DFT-r2SCAN predicts that BaPtGaAl2 intermetallic in I4mm has a field gradient Vzz (Ba) of 6.76 ×10²¹ V/m², a field gradient's asymmetry (Ba) of 0.00, a quadrupole coupling size (Ba) of 38.6 MHz, a highest NQR line (Ba) of 19.3 MHz, a field gradient Vzz (Ga) of 1.31 ×10²¹ V/m² and a field gradient's asymmetry (Ga) of 0.00.

DFT-r2SCAN gives CaIr2Zn9 intermetallic in I41/amd a field gradient Vzz (Ca) of 0.19 ×10²¹ V/m², a field gradient's asymmetry (Ca) of 0.00, a quadrupole coupling size (Ca) of 0.189 MHz and a highest NQR line (Ca) of 0.040 MHz.

DFT-r2SCAN gives CaY2Al6 intermetallic in P6/mmm a field gradient Vzz (Al) of 2.16 ×10²¹ V/m², a field gradient's asymmetry (Al) of 0.06, a quadrupole coupling size (Al) of 7.67 MHz and a highest NQR line (Al) of 2.30 MHz.

DFT-r2SCAN gives V3Fe4Ga in R-3m a field gradient Vzz (Ga) of 1.04 ×10²¹ V/m², a field gradient's asymmetry (Ga) of 0.00, a quadrupole coupling size (Ga) of 4.28 MHz and a highest NQR line (Ga) of 2.14 MHz.